Calculations on HfVW (Imma) with DFT-r2SCAN yield a net magnetic moment μ of 0.00 μ_B/atom.
With r²SCAN+rVV10, we obtain for cubic YZr₃N₄ (Pm3̄m, cubic) a net magnetic moment μ of 0.00 μ_B/atom.
With DFT-r2SCAN, we obtain for tetragonal Cr₃GeN (P4̄2₁m, tetragonal) a net magnetic moment μ of 0.00 μ_B/atom.
With r²SCAN+rVV10, we obtain for monoclinic Zr₅TaC₆ (C2/m, monoclinic) a net magnetic moment μ of 0.00 μ_B/atom.
Calculations on monoclinic ordered Sr₀.₁₂₅Ca₀.₈₇₅VO₂ (C2, monoclinic) with DFT-r2SCAN yield a net magnetic moment μ of 0.00 μ_B/atom.
With DFT-r2SCAN, we obtain for LuGa7(BF4)8 (I-42m) a net magnetic moment μ of 0.00 μ_B/atom.
Calculations on 3R-Ta₂CS₂ with optB86b-vdW yield a net magnetic moment μ of 0.00 μ_B/atom.
Calculations on tetragonal HoHfGe (P4/nmm, tetragonal) with DFT (LDA) (remark: 4f moments left out) yield a net magnetic moment μ of 0.00 μ_B/atom.
With DFT-r2SCAN, we obtain for orthorhombic Tm₂GaTe (Cmcm, orthorhombic) (remark: 4f moments left out) a net magnetic moment μ of 0.00 μ_B/atom.
Calculations on monoclinic Cd₂₄ZnBe₇O₃₂ (Cm, monoclinic) with DFT-HSE06 yield a net magnetic moment μ of 0.00 μ_B/atom.
With r²SCAN+rVV10, we obtain for orthorhombic Pt₂Ge₃ (Pnma, orthorhombic) a net magnetic moment μ of 0.00 μ_B/atom.
Calculations on trigonal K₂TeO₃ (P3̄, trigonal) with DFT-HSE06 yield a net magnetic moment μ of 0.00 μ_B/atom.
Calculations on rhombohedral TiNbC₂ (R3̄m, rhombohedral) with DFT-PBEsol yield a net magnetic moment μ of 0.00 μ_B/atom.
Calculations on rhombohedral ordered Zr₀.₇₅Ti₀.₂₅N (R3̄m, rhombohedral) with r²SCAN+rVV10 yield a net magnetic moment μ of 0.00 μ_B/atom.
Calculations on Tb5CoBi2 (Pnma) with DFT-r2SCAN (remark: 4f moments left out; the magnetic order is undecided) yield a net magnetic moment μ of 0.04 μ_B/atom.
Calculations on LaCu5Sn (Pnma) with DFT-r2SCAN yield a net magnetic moment μ of 0.00 μ_B/atom.
Calculations on triclinic Bi₄RhGe₅O₁₈ (P1, triclinic) with DFT-r2SCAN (remark: the magnetic order is undecided) yield a net magnetic moment μ of 0.04 μ_B/atom.
Calculations on tetragonal CaMg₈Hg₈Zn₁₅Se₃₂ (P4̄, tetragonal) with HSEsol yield a net magnetic moment μ of 0.00 μ_B/atom.
Calculations on triclinic Lu₁₇Al₆WO₃₆ (P1, triclinic) with DFT-r2SCAN (remark: the magnetic order is undecided) yield a net magnetic moment μ of 0.05 μ_B/atom.
Calculations on Pu3InN (Pm-3m) with DFT-r2SCAN yield a net magnetic moment μ of 3.21 μ_B/atom.
Calculations on tetragonal LaPd₄As₂ (P4₂/mnm, tetragonal) with DFT-r2SCAN yield a net magnetic moment μ of 0.00 μ_B/atom.
Calculations on tetragonal La₄Pb₂C (I4/mmm, tetragonal) with DFT-r2SCAN yield a net magnetic moment μ of 0.00 μ_B/atom.
Calculations on Li4Ni3Mn3O12 (P-1) with r²SCAN+U (remark: the magnetic order is undecided) yield a net magnetic moment μ of 0.41 μ_B/atom.
Calculations on orthorhombic Cd₂ZnSe₃ (Imm2, orthorhombic) with r²SCAN+rVV10 yield a net magnetic moment μ of 0.00 μ_B/atom.
Calculations on cubic Ti₆Pd₇Al₁₆ (Fm3̄m, cubic) with DFT-r2SCAN yield a net magnetic moment μ of 0.00 μ_B/atom.
With HSEsol, we obtain for monoclinic In₁₅MoTe₈S₁₆ (Cm, monoclinic) (remark: the magnetic order is undecided) a net magnetic moment μ of 0.07 μ_B/atom.
Calculations on BaRhHf7O16 (P1) with r²SCAN0 (remark: the magnetic order is undecided) yield a net magnetic moment μ of 0.04 μ_B/atom.
With DFT-r2SCAN, we obtain for MgCdO2 (I-42d) a net magnetic moment μ of 0.00 μ_B/atom.
With r²SCANh, we obtain for orthorhombic MoCr₁₁Si₂₄ (F222, orthorhombic) a net magnetic moment μ of 0.00 μ_B/atom.
With DFT-r2SCAN, we obtain for tetragonal La₃BiO₂ (I4/mmm, tetragonal) a net magnetic moment μ of 0.00 μ_B/atom.
With r²SCAN+U+rVV10, we obtain for MgV2O5 (Cmcm) a net magnetic moment μ of 0.00 μ_B/atom.
Calculations on monoclinic Rb₂(OH)Br (P2₁/m, monoclinic) with r²SCAN+rVV10 yield a net magnetic moment μ of 0.00 μ_B/atom.